Calculated properties

Within a learned potential, Reuss's bound at 300 K, on a structure that the potential relaxed and DFT didn't, Ho2InGe2 (P4/mbm) is found to have a Reuss bulk modulus at 300 K from a machine-learning interatomic potential of 70.2 GPa. Within PET-OMAD, Reuss's bound at 300 K (on a structure that the potential relaxed and DFT didn't), H-phase Ti2CS is found to have a Reuss bulk modulus at 300 K from a machine-learning interatomic potential of 174 GPa. When Ti2CS (P63/mmc) is measured, the bulk modulus is 140 GPa (hexagonal MAX phase, polycrystal, 298 K, sound velocities).